Calculated properties

## Co3Ni3N2 (space group No. 150), 1/1 superlattice
MACE-MPA-0 (machine-learned potential) results
elastic Debye temperature: 441.8 K

## InGaSSe, 2D form, bilayer, 180° twist, Se above a hollow site
HSE06@PBE results
calculated smallest direct gap: 1.918 eV

## CdF2, sheet
PBE+D3(BJ) results
electron affinity: 5.01 eV

## TiPtSi2 (space group No. 31)
DFT-PBEsol results
volume: 15.1 Å³/atom

## HfGeSi (space group F222)
DFT-PBE results
density: 9.069 g/cm³
mean distance to the nearest neighbour: 2.685 Å
lattice constant a: 5.148 Å
lattice constant b: 8.792 Å
lattice constant c: 9.035 Å
mean distance from Hf to its 10 nearest neighbours: 2.860 Å

## FeNiGe (space group No. 194)
optB86b-vdW results
calculated band gap: 0.00 eV

## TaMoAs2 (space group No. 11)
DFT-PBEsol results
density of states within about 0.4 eV of the Fermi level: 0.557 states/eV per atom

## PdPtAs4 (space group No. 2), 1/1 superlattice
DFT-PBEsol results
formation energy: -0.31 eV/atom

## tungsten(IV) sulfide (WS2), 2D form
revPBE results
calculated band gap: 1.93 eV

## AlGaPAs (space group No. 156), 3/3 superlattice
MACE-MPA-0 (machine-learned potential) results
formation energy: -0.47 eV/atom

## PtClBr, 2D form
r²SCAN+rVV10 results
remark: doubtful
work function: 5.36 eV

## Na2TaNbO6 (space group R3)
DFT-PBEsol results
formation energy: -2.67 eV/atom

## ZrScRu6C2 (space group No. 123), 1/1 superlattice
MS2 results
density of states within about 0.4 eV of the Fermi level: 0.357 states/eV per atom

## In4AsPSb2 (space group No. 17), 2/2 superlattice
DFT-PBE results
formation energy: -0.16 eV/atom

## TaMo2 (space group Fmmm)
DFT-PBE results
density of states within about 0.4 eV of the Fermi level: 0.559 states/eV per atom

## NiIr (space group No. 123), 1/1 superlattice
RPBE results
calculated band gap: 0.00 eV